compound & symmetry & case & theory & lowest optical phonon at the zone centre (negative if imaginary) [cm⁻¹] \\
\hline
lanthanum chloride & P6$_3$/m & on the lattice of LaBr3 & PET-MAD-S 1.6 (machine-learned potential) & 58.26 \\
CaCdZnSe3 & P3m1 & - & DFT-PBEsol & 18.53 \\
GeSi$_7$ & Pmm2 & +1.5% shear strain between [100] and [010] & DFT-PBEsol & 102.8 \\
LaPbGe & P$\bar{6}$m2 & - & PET-OMat-S (machine-learned potential) & 12.49 \\
CaZnO2 & C2/m & - & rigid-ion Morse (force field) & -80.18 \\
rutile tin dioxide & - & +3% biaxial strain in the (001) plane, other dimensions held & rigid-ion Morse (force field) & 163.5 \\
Ge$_3$Si & P$\bar{6}$m2 & -1.5% uniaxial strain along [0001] & GFN1-xTB (tight binding) & 43.73 \\
GaGeInO$_4$ & R3m & - & DFT (r2SCAN) & 49.31 \\
Bi$_2$RuFeO$_6$ & R3 & - & CHGNet 0.3.0 (machine-learned potential) & 66.78 \\
hexagonal cadmium telluride & P6$_3$mc & - & AM05 & 27.93 \\
Ga$_2$AlAs$_3$ & Imm2 & +0.8% biaxial strain in the (001) plane & DFT-PBEsol & 74.97 \\
2H-tungsten diselenide & P6$_3$/mmc & - & vdW-DF-C09 & 29.01 \\
W$_3$Mn$_3$Pt$_2$ & P$\bar{6}$m2 & - & MACE-MPA-0 (machine-learned potential) & 71.90 \\
InGaPAs & R3m & - & DFT-PBE & 55.95 \\
Ga$_5$PSb$_4$ & R3m & - & PET-OMat-S (machine-learned potential) & 33.57 \\
ZrSnSe$_4$ & P$\bar{3}$m1 & - & rVV10 & 22.42 \\
lithium tellurate & Cmcm & - & MACE-MPA-0 (machine-learned potential) & 55.40 \\
In$_5$Sn & R32 & - & DFT-PBEsol & 31.06 \\
InAlAsSb & P3m1 & +1% uniaxial strain along [11-20], other dimensions held & DFT-PBEsol & 30.04 \\
Sn5GeSi4 & R3m & - & PET-MAD-S 1.6 (machine-learned potential) & 27.67 \\
CuAuNiGa & F-43m & - & SevenNet-l3i5 (machine-learned potential) & 113.0 \\
NbW2MoS8 & Pmm2 & - & GFN1-xTB (tight binding) & 19.62 \\
hexagonal-diamond Ge & P63/mmc & -1.5% uniaxial strain along [11-20] & Tersoff (force field) & 111.5 \\
LiMgSb & P4/nmm & - & DFT (r2SCAN) & 75.42 \\
BaPd$_2$CSe & P4mm & - & PET-MAD-S 1.6 (machine-learned potential) & 32.98 \\
BiInSe$_3$ & - & isolated sheet, +1.6% biaxial strain in its plane & DFT (r2SCAN) & 26.14 \\
GeAs2S2Te2 & Imm2 & - & PET-OMat-S (machine-learned potential) & -163.3 \\
gallium antimonide & - & -1.6% uniaxial strain along [001] & PET-OMat-S (machine-learned potential) & 211.8 \\
HfZr$_4$O$_{10}$ & I4/mmm & - & SevenNet-l3i5+D3(BJ) (machine-learned potential) & 68.20 \\
Al$_3$PAsSb & P3m1 & +2.25% shear strain between [0001] and [11-20] & PET-OMAD-S (machine-learned potential) & 51.91 \\
Zn$_2$PCl & P3m1 & - & PBE+D3 & 49.78 \\
Ga$_2$PAs & P3m1 & +2.4% biaxial strain in the (0001) plane & DFT-PBEsol & 64.80 \\